Q: What does HSE06 on r²SCAN geometries give for an O atom (bonded to 3 In and 1 Ga; 3.70 Å from the defect) at interstitial H (charge +1; as a hydroxyl; nearest metals Zn at 2.5 Å, In at 2.6 Å, Ga at 2.9 Å, Zn at 2.9 Å and Zn at 3.1 Å) in non-crystalline InGaZnO4 formed by cooling at 3 kelvin per picosecond (remark: such values missed their lab check; a learned potential made the glass; includes a lasting rearrangement of the glass; the sign means little, as η is near 1)?
A: The C_Q (e²qQ/h) of ¹⁷O is -2.03 MHz.